{"compound": "hexagonal IrPb", "space_group": "P63/mmc, #194", "method": "DFT-PBEsol", "net magnetic moment μ [μB per atom]": 0.00}
{"compound": "tetragonal CsRh48Te8", "space_group": "P4mm, #99", "method": "r²SCAN+rVV10", "volumetric mass density [g cm⁻³]": 10.24, "energy relative to competing phases [meV per atom]": 51, "energy of cohesion [eV atom⁻¹]": 5.36, "density of states at the Fermi level [per eV per atom]": 1.14}
{"compound": "cubic WCo2Be", "space_group": "Fm-3m, #225", "system": "elements: metals", "method": "DFT (r2SCAN)", "minimum site-exchange energy of two unlike atoms [eV]": 1.30}
{"compound": "hexagonal IrZn", "space_group": "P-6m2, #187", "method": "DFT-PBEsol", "atomic volume [A^3/atom]": 13.7}